DFT results

DFT-PBE run on AlRh, film with its surfaces parallel to the (110) planes, thickness ~8 Å, Ti replacing the outermost Al atoms finished: average DOS within approximately ±0.2 eV of the Fermi level = 0.824 states/eV per atom
DFT-PBEsol run on C49 TiSi2, (001) surface plane, 7.2 Å thick film finished: average DOS within approximately ±0.2 eV of the Fermi level = 0.457 states/eV per atom
DFT-PBE run on NbSi2, film with its surfaces parallel to the (0001) planes, thickness ~9 Å, Cr replacing the outermost Nb atoms finished: average DOS within approximately ±0.2 eV of the Fermi level = 0.630 states/eV per atom, spin polarisation in the vicinity of the Fermi level = -27.98 %, maximum spin magnetic moment on a single atom = 2.340 Bohr magnetons
DFT-PBE run on Sn2GePb in P3m1, #156, (11-20) surface plane, 6.9 Å thick film finished: average DOS within approximately ±0.2 eV of the Fermi level = 0.351 states/eV per atom
DFT-PBEsol run on NiCo2Fe3 in Cmmm, #65, (100) surface plane, 7.6 Å thick film finished: average DOS within approximately ±0.2 eV of the Fermi level = 0.943 states/eV per atom, spin polarisation in the vicinity of the Fermi level = -71.37 %, maximum spin magnetic moment on a single atom = 2.900 Bohr magnetons
DFT-PBEsol run on hexagonal HfB2, (11-20) surface plane, 7.8 Å thick film finished: average DOS within approximately ±0.2 eV of the Fermi level = 0.451 states/eV per atom
SCC-DFTB (tight binding) run on Ag in Fm-3m, (111) surface, 4.7 Å film finished: average DOS within approximately ±0.2 eV of the Fermi level = 0.348 states/eV per atom
MS2 run on Ta2CAl in R-3m, #166, (11-20) surface plane, 6.2 Å thick film finished: average DOS within approximately ±0.2 eV of the Fermi level = 0.514 states/eV per atom
DFT-PBEsol run on Sn3Pt2 in P6_3/mmc, #194, (0001) surface plane, 13.0 Å thick film finished: average DOS within approximately ±0.2 eV of the Fermi level = 0.430 states/eV per atom
DFT-PBE run on B2 GaCo, (110) surface plane, 6.1 Å thick film finished: average DOS within approximately ±0.2 eV of the Fermi level = 1.006 states/eV per atom
DFT-PBE run on rock salt TiN, (001) surface plane, 8.4 Å thick film finished: average DOS within approximately ±0.2 eV of the Fermi level = 0.520 states/eV per atom
DFT (LDA) run on Al3Cu2 in Immm, #71, (001) surface plane, 13.9 Å thick film finished: average DOS within approximately ±0.2 eV of the Fermi level = 0.318 states/eV per atom
DFT-PBEsol run on Sn2Hf, film with its surfaces parallel to the (0001) planes, thickness ~13 Å, Si replacing the outermost Sn atoms finished: average DOS within approximately ±0.2 eV of the Fermi level = 0.638 states/eV per atom
DFT-PBEsol run on CuTh2 in I4/mcm, #140 finished: average DOS within approximately ±0.2 eV of the Fermi level = 1.113 states/eV per atom, Hill shear modulus = 33.70 GPa, polycrystalline Young's modulus (Hill) = 88.97 GPa, elastic modulus C11 = 132.2 GPa, elastic modulus C12 = 66.92 GPa, elastic modulus C13 = 57.63 GPa
PBE+D3(BJ) run on dhcp Al in P63/mmc, (10-10) surface, 7.4 Å film (remark: doubtful) finished: average DOS within approximately ±0.2 eV of the Fermi level = 0.483 states/eV per atom
DFT-PBEsol run on fcc Pd, (111) surface plane, 9.0 Å thick film finished: average DOS within approximately ±0.2 eV of the Fermi level = 2.192 states/eV per atom